Computed values

Crystal; Case; Functional; Remark; Result
aqueous In-N scission with F⁻ as the etching species (InF2(H2O)-NHIn(OH)2(H2O) cluster for InN); 1 M etchant, 3 more waters treated explicitly, bond from the metal to the incoming group forms first; r2SCAN-D4/SMD//B3LYP-D4; "this method missed its lab check; the change with temperature is unreliable; the metal has fewer neighbors than in many solids, so may react far more easily than its film; the metal may hold too few waters; ωB97M-V's barriers on metals are below measured ones; forms with a further bridge, which can be much lower, were left out"; decadic logarithm of the Eyring–Polanyi rate per bond in s⁻¹ at 80 °C with etchant at 1 mol dm⁻³ 1.8
aqueous cleavage of the Si-O bond of Si(OH)3-OC(O)CH3 (a cluster model of deposited SiO2) by HF with H3O⁺; microsolvated by 3 additional H2O, c(preassociated etchant) = 1 mol/L, associative path; LC-ωPBE-D3(BJ)/SMD//B3LYP-D4; "this method missed its lab check; the change with temperature is unreliable"; decadic logarithm of the Eyring–Polanyi rate per bond in s⁻¹ at 80 °C with the pre-formed etchant complex at 1 mol dm⁻³ 3.5
breaking of the silicon-oxygen (Si-O) bond of the SiO2 model cluster Si(OSiH3)(OH)2-OH by OH⁻ in water; 3 added explicit waters, c(etchant) = 1 mol/L, along the associative path; ωB97M-V/C-PCM//B3LYP-D4; "this method missed its lab check; the change with temperature is unreliable"; decadic logarithm of the Eyring–Polanyi rate per bond in s⁻¹ at 80 °C with etchant at 1 mol dm⁻³ 5.2
water attack on cluster-modeled AlN (Al(OH)2(H2O)-NH2) with Al-N bond rupture in aqueous solution; hydrolysis in pure H₂O, 3 explicit waters in addition to the reactants; PBE0-D3(BJ)/SMD//B3LYP-D4; "this method missed its lab check; the change with temperature is unreliable; the metal has fewer neighbors than in many solids, so may react far more easily than its film; the metal may hold too few waters; ωB97M-V's barriers on metals are below measured ones"; "base-10 logarithm of the per-bond Eyring rate (s⁻¹) in neat water at 80 °C 6.9; base-10 logarithm of the per-bond Eyring rate (s⁻¹) in neat water at 160 °C 6.6"
oxidative attack of HO2⁻ on the Si–Si bond of the SiH2(SiH3)–SiH3 cluster model of Si in water; 2 additional explicit water molecules, 1 M etchant, stepwise oxidation; LC-ωPBE-D3(BJ)/SMD//B3LYP-D4; "this method missed its lab check; the change with temperature is unreliable"; decadic logarithm of the Eyring–Polanyi rate per bond in s⁻¹ at 80 °C with etchant at 1 mol dm⁻³ -1.4
HF-induced splitting of Sc(OH)F(H2O)-OSc(OH)2(H2O) (Sc2O3 model cluster) at its Sc–O bond with H3O⁺ as co-reactant under aqueous conditions; pathway with the new ligand coordinating to the metal first, 3 additional explicit waters, preformed etchant complex at 1 mol/L; ωB97M-V/C-PCM//B3LYP-D4; "this method missed its lab check; the change with temperature is unreliable; another path, with a much lower barrier, may be taken instead; the metal has fewer neighbors than in many solids, so may react far more easily than its film; the metal may hold too few waters; ωB97M-V's barriers on metals are below measured ones; forms with a further bridge, which can be much lower, were left out"; decadic logarithm of the Eyring–Polanyi rate per bond in s⁻¹ at 80 °C with the pre-formed etchant complex at 1 mol dm⁻³ 7.3
HF-induced splitting of Si(OH)3-N(CH3)SiH3 (SiCN model cluster) at its Si–N bond with H3O⁺ as co-reactant under aqueous conditions; microsolvated by 3 additional H2O, c(preassociated etchant) = 1 mol/L, associative path; ωB97M-V/C-PCM//B3LYP-D4; "this method missed its lab check; the change with temperature is unreliable; ωB97M-V's Si-N barriers are far below those from measured etch rates"; decadic logarithm of the Eyring–Polanyi rate per bond in s⁻¹ at 80 °C with the pre-formed etchant complex at 1 mol dm⁻³ 8.2
aqueous Si-Ge scission with F⁻ as the etching species (Si(SiH3)2(OH)-GeH3 cluster for SiGe); 3 added explicit waters, c(etchant) = 1 mol/L, along the associative path; LC-ωPBE-D3(BJ)/SMD//B3LYP-D4; "this method missed its lab check; the change with temperature is unreliable; a lower path may exist; ωB97M-V's barriers for Ge and SiGe are far above those from measured etch rates"; decadic logarithm of the Eyring–Polanyi rate per bond in s⁻¹ at 80 °C with etchant at 1 mol dm⁻³ 1.5